With DFT-HSE06, we obtain for the (10-10) surface of Rh2Ni (P-3m1) (9.1 Å film) (remark: doubtful: it includes the strain energy of another functional's geometry) an E_surf of 2.11 J/m2.

With DFT-r2SCAN, we obtain for the (010) facet of Y2PdGe (Amm2, #38) (film 3.9 angstroms in thickness) an E_surf of 1.33 J/m2.